With LAK on r2SCAN geometries, we obtain for an O atom (bonded to 2 In and 2 Ga at 1.90 to 2.36 Å) in amorphous indium-gallium oxide (1:2 In:Ga) (quenched, defect-free, sample ID 6) (remark: such values missed their lab check; a learned potential made the glass) a ¹⁷O quadrupolar coupling constant C_Q of 1.91 MHz.
Calculations on interstitial palladium diffusion in zinc monoxide (path: the lowest for long-range travel within one plane, charge +1) with DFT-r2SCAN (remark: a rival form or path lies close; the supercell may bias an open shell's anisotropy; not checked against measurements) yield a strain derivative of the migration barrier for biaxial strain in the (001) plane (tensile positive) of -50 meV/%, a minimum strain derivative of the migration barrier over orientations, uniaxial stress along [100] (tensile strain positive) of -37 meV/% and a max. dE_m/dε over orientations (uniaxial stress ∥ [100], tensile ε > 0) of 33 meV/%.